* Ta3Nb2CN4 (P3m1), neutral C vacancy, 40-atom cell: DFT (PBEsol) density of states within about 0.4 eV of the Fermi level 0.256 states/eV per atom